Task: estimate the r2SCAN+rVV10 result for diffusion of the Co vacancy in bulk CoSi2 (remark: the same calculation in r2SCAN missed its lab check).
Answer: migration barrier 2.66 eV